crystal & symmetry & method & remark & result \\
\hline
TlCuPSe3 & P21/c & r²SCAN & - & electrons per atom (filled shells, Tl 6s) 1.9; band centre from the valence band top (filled shells, Tl 6s) -4.69 eV; electrons per atom (filled shells, Tl 6p) 0.9; electrons per atom (filled shells, Cu 3d) 9.7; band centre from the valence band top (filled shells, Cu 3d) -1.54 eV; electrons per atom (filled shells, P 3p) 3.0 \\
ErPS & Pnma & r²SCAN & 4f levels left out & gap slope with pressure -58.9 meV/GPa; computed gap slope with log volume 5.33 eV; computed least direct gap slope with log volume 5.23 eV; hydrostatic bulk modulus 90.5 GPa \\